[r2SCAN+rVV10] IGO glass (Ga:In = 57:43) (remark: a learned potential made the glass): mean Z*_Ga = 2.96 e, mean Z*_In = 3.27 e, mean Z*_O = -2.06 e